Simulation summary

When LiMgRhH₆ (space group F4̄3m, #216) is calculated with HSE06, the calculated E_g is 3.78 eV. We ran AM05 on Mn₃Ge (space group P6₃/mmc, #194) and found that its mean atomic volume is 11.5 Å³ per atom. We ran HSE06 on Cd₂ZnSeTe₂ (space group I4̄m2, #119) (+3.6% shear, axes [001] and [100]) and found that its calculated E_g is 1.43 eV. When GaNbO4 (space group I41md) is calculated with PBEsol, the formation enthalpy is -2.34 eV atom⁻¹. When Hf₂TiAlC₄ (space group Pmmm, #47) is calculated with PBEsol, the formation enthalpy is -0.50 eV atom⁻¹. We ran r2SCAN on TiMoN (space group P4/nmm, #129) (cell parameters taken from HfMoN) and found that its lowest zone-center optical phonon frequency (negative if imaginary) is 133.4 cm⁻¹. When SrMn₂P₂ (space group P3̄m1, #164) (cell parameters taken from CaMn₂P₂) is calculated with PET-OMat-S (machine-learned potential) (remark: without LO-TO splitting), the highest optical phonon frequency at Γ is 412 cm⁻¹. When WSTe (space group R3m, #160) ((0001) in-plane biaxial strain of +1%) is calculated with rVV10, the calculated smallest direct gap is 1.349 eV.